DFT results

DFT (r2SCAN) gives a (213)-oriented surface of SrCu2SnSe4 in I-4 (remark: may be polar) a surface energy σ of 0.27 J/m^2.
HSE06 without dispersion (on r2SCAN+rVV10's structures) predicts that CrNbSe5 in P21/m (scheme: MBD-FI, parts: layers) has a HSE06 interlayer binding energy without van der Waals correction of 1.3 meV/Å^2.